Computed values

With MACE-MPA-0 (machine-learned potential), we obtain for 6H-silicon carbide (initially P63mc, polymorph 2) an energy per atom referenced to form 1 in space group P63mc of -1.20 meV/atom.